Simulation summary

We ran G0W0@r²SCAN on AsCu$_{2}$Li in F$\bar{4}$3m (start: r²SCAN) and found that its G0W0 electron lifetime at 2 eV is 9.1 fs, its hot-electron inelastic mean free path at 2 eV calculated with G0W0 is 7.2 nm, its quasihole lifetime at 2 eV from one-shot GW is 10.9 fs, its G0W0 hole inelastic mean free path at 2 eV is 2.7 nm and its hot-electron inelastic mean free path at 5 eV calculated with G0W0 is 2.2 nm.
We ran G0W0@r²SCAN on SbSc$_{2}$Se in Pmmn and found that its G0W0 electron lifetime at 2 eV is 2.4 fs, its hot-electron inelastic mean free path at 2 eV calculated with G0W0 is 0.4 nm, its hot-electron inelastic mean free path at 5 eV calculated with G0W0 is 0.6 nm, its quasihole lifetime at 2 eV from one-shot GW is 8.8 fs and its G0W0 hole inelastic mean free path at 2 eV is 2.9 nm.
We ran G0W0@r²SCAN on Cu$_{2}$Ti in P6/mmm and found that its G0W0 electron lifetime at 2 eV is 4.5 fs, its hot-electron inelastic mean free path at 2 eV calculated with G0W0 is 1.4 nm, its hot-electron inelastic mean free path at 5 eV calculated with G0W0 is 0.7 nm, its quasihole lifetime at 2 eV from one-shot GW is 13.2 fs and its G0W0 hole inelastic mean free path at 2 eV is 2.8 nm.
We ran G0W0@r²SCAN on Au$_{5}$LiSi in P4/mmm and found that its G0W0 electron lifetime at 2 eV is 14.4 fs, its hot-electron inelastic mean free path at 2 eV calculated with G0W0 is 15.8 nm, its hot-electron inelastic mean free path at 5 eV calculated with G0W0 is 3.0 nm, its quasihole lifetime at 2 eV from one-shot GW is 14.4 fs and its G0W0 hole inelastic mean free path at 2 eV is 10.9 nm.
When IrRh$_{2}$ in Immm is calculated with G0W0@r²SCAN, the G0W0 electron lifetime at 2 eV is 3.6 fs, the hot-electron inelastic mean free path at 2 eV calculated with G0W0 is 4.8 nm, the hot-electron inelastic mean free path at 5 eV calculated with G0W0 is 2.4 nm, the quasihole lifetime at 2 eV from one-shot GW is 3.2 fs and the G0W0 hole inelastic mean free path at 2 eV is 1.9 nm.
When GeS$_{3}$Ta in Pnma (start: r²SCAN) is calculated with G0W0@r²SCAN, the G0W0 electron lifetime at 2 eV is 3.4 fs, the hot-electron inelastic mean free path at 2 eV calculated with G0W0 is 0.7 nm, the quasihole lifetime at 2 eV from one-shot GW is 4.4 fs, the G0W0 hole inelastic mean free path at 2 eV is 1.1 nm and the hot-electron inelastic mean free path at 5 eV calculated with G0W0 is 0.4 nm.
We ran G0W0@r²SCAN on Al$_{17}$Cu$_{12}$ in I$\bar{4}$3m (start: r²SCAN) and found that its G0W0 electron lifetime at 2 eV is 12.8 fs, its hot-electron inelastic mean free path at 2 eV calculated with G0W0 is 7.0 nm, its quasihole lifetime at 2 eV from one-shot GW is 13.1 fs, its G0W0 hole inelastic mean free path at 2 eV is 6.0 nm and its hot-electron inelastic mean free path at 5 eV calculated with G0W0 is 1.9 nm.
When Lu$_{3}$S$_{2}$Se$_{2}$ in C2/m (start: r²SCAN) is calculated with G0W0@r²SCAN, the G0W0 electron lifetime at 2 eV is 3.9 fs, the hot-electron inelastic mean free path at 2 eV calculated with G0W0 is 1.9 nm and the hot-electron inelastic mean free path at 5 eV calculated with G0W0 is 0.6 nm.